| formula | symmetry | system | theory | result | expt. |
|---|---|---|---|---|---|
| KAuTe | No. 51 | - | r2SCAN+rVV10 | lowest optical vibration at Γ 21 cm⁻¹; highest vibration at Γ, with the longitudinal shift 200 cm⁻¹ | - |
| RbHgSeBr | No. 20 | - | r2SCAN+rVV10 | net moment 0.0 μB per atom | - |
| GaS | C2/m | - | r2SCAN, of the electrons alone | birefringence 0.422; refractive index 2.455 | GaS (P63/mmc): refractive index 2.715 (at 633 nm) |
| Li3CuO2 | Ibam | - | r2SCAN | electronic permittivity 4.08; lowest optical vibration 153 cm⁻¹; highest vibration at Γ, with the longitudinal shift 729 cm⁻¹; frequency of Li in step with its own copies 430 cm⁻¹ | - |
| Tl2SrSe2 | No. 166 | - | DD-r2SCANH with spin-orbit coupling | excess of the least direct gap over the band gap by DD-r2SCANH 0.00 eV | - |
| K2GaSbSe4 | No. 5 | - | the Bethe-Salpeter equation (on r2SCAN's bands) | binding energy of the lowest singlet exciton by the Bethe-Salpeter equation 0.191 eV; height of the first bright exciton above the lowest singlet 0.000 meV; separation of the lowest singlet from the first that isn't dark 0.000 meV; total oscillator strength of the first bright exciton 0.10 per nm³; best-polarised oscillator strength of the first bright exciton 0.3 per nm³ | - |
| BaCa6O7 | No. 71 | - | r2SCAN | mean electron mass 0.73 electron masses | - |
| Pd3TlH | No. 221 | - | PBEsol | mean linear thermal expansion at 300 K in the full quasi-harmonic approximation by PBEsol 19.9 10⁻⁶/K; share of the other modes' expansion at 300 K that stiffening modes cancel, by PBEsol 0.0 % | - |
| LiMg4In | No. 38 | - | r2SCAN | density 2.80 g/cm³; energy above competing phases 40 meV/atom; cohesive energy 1.91 eV/atom; states at Fermi level 0.33 per eV per atom | - |
| Li2AcGa | Fm-3m | - | r2SCAN+rVV10 | volume 22 Å³ per atom | - |
| WTeO5 | P21 | gap: HSE06, wavelength: 589, thickness: 500 | r2SCAN+rVV10 | theoretical Kane energy of the transition across the least direct gap 0.09 eV | - |
| Ca5Ga5Si3H2 | R3m | - | r2SCAN | net moment 0.0 μB per atom | - |